Calculated properties

r2SCAN meta-GGA run on HfIrSn, (110) slab, about 9 Å thick, with Co for the outermost Ir finished: work function = 3.84 eV
v2-sregTM run on rhombohedral Ni3AuSn6 (R-3m), (11-20) surface plane, 8.5 Å film finished: work function = 4.55 eV
HSE06 hybrid DFT run on HfMo2Ga2, (100) film, about 10 Å thick (on the ordered crystal's own axes), with Al for the outermost Ga finished: work function = 4.28 eV
r2SCAN meta-GGA run on hexagonal Au2Sn3 (P6_3/mmc), (0001) surface plane, 19.7 Å film finished: work function = 4.33 eV